Simulation summary

Crystal, Symmetry, experimental value, Method, Result
cubic niobium-tin, -, "density 8.95 g/cm³ (Cr3Si type), a = 5.29 Å (beta-W type, 75.1 at.% Nb)", DFT-PBEsol, mass per unit volume 9.088 g cm⁻³; ⟨dNN⟩ 2.706 Å; lattice constant a 5.256 Å; mean bond length between the Sn site and its 12 nearest neighbours 2.938 Å
InAl7P8, "R3m, no. 160", -, PBE+D3, electron effective mass m* 0.34 m_0